Simulation summary

crystal  system  theory  remark  initial-state C 1s core-level shift ΔE_B with respect to the perfect crystal for the atom at 3.1 Å from the defect centre [eV]  initial-state C 1s core-level shift ΔE_B with respect to the perfect crystal for the atom at 3.6 Å from the defect centre [eV]  initial-state C 1s core-level shift ΔE_B with respect to the perfect crystal for the atom at 3.7 Å from the defect centre [eV]  initial-state C 1s core-level shift ΔE_B with respect to the perfect crystal for the atom at 3.9 Å from the defect centre [eV]
4H-carborundum  interstitial C next to a substitutional Al impurity at the Si site (Cᵢ–Al_{Si}), 4H polytype, charge -1, on the Si site with 4 C at 1.88 to 1.89 Å and the C site with 4 Si at 1.88 to 1.90 Å  r2SCAN meta-GGA  such values missed their lab check  -0.62  -0.58  -0.61  -0.16